Simulation summary

[RPA@r2SCAN] LaMo₂Ge₂C (P4/mmm, no. 123): E_f = -0.43 eV/atom
[PET-OMat-S (machine-learned potential)] WMo₄ (R3̄m, no. 166): E_f = -0.01 eV/atom
[DFT-PBEsol] Au₂Al₂Se₃Te (C2, no. 5): E_f = -0.39 eV/atom
[DFT-PBEsol] CrCoNi₂ (P4/mmm, no. 123) (remark: doubtful): E_f = 0.02 eV/atom
[hybrid DFT (HSE06)] KClF₂ (P6₃/mmc, no. 194): E_f = -1.71 eV/atom
[DFT-PBEsol] FeBe3 (P4/mmm) (remark: not the ground state): E_f = -0.19 eV/atom
[PET-OMAD-S (machine-learned potential)] La₃GeS₂ (P3̄m1, no. 164): E_f = -1.65 eV/atom
[vdW-DF-C09] VZnSe₂ (P4̄m2, no. 115) (remark: doubtful: it includes the strain energy of another functional's geometry): E_f = -0.26 eV/atom
[PET-MAD-S 1.6 (machine-learned potential)] MgP4 (P21/c): E_f = -0.38 eV/atom
[hybrid DFT (HSE06)] Cd2Ge2BiAs3 (C2): E_f = -0.07 eV/atom
[hybrid DFT (HSE06)] HfTi₂Si₆ (C222, no. 21): E_f = -0.52 eV/atom
[hybrid DFT (HSE06)] TaW₂Mo₂C₅ (P3m1, no. 156) (remark: doubtful: it includes the strain energy of another functional's geometry): E_f = -0.21 eV/atom
[optB88-vdW] Y₂Ag (I4/mcm, no. 140) (remark: doubtful: it includes the strain energy of another functional's geometry): E_f = -0.18 eV/atom
[RPA@r2SCAN] KCdP (P-6m2): E_f = -0.40 eV/atom
[DFT-PBEsol] vanadium disulfide (VS₂) (P6₃mc, no. 186) (remark: doubtful: it includes the strain energy of another functional's geometry): E_f = -0.93 eV/atom
[SCAN+rVV10] Zr₃C (Immm, no. 71) (remark: doubtful: it includes the strain energy of another functional's geometry): E_f = -0.50 eV/atom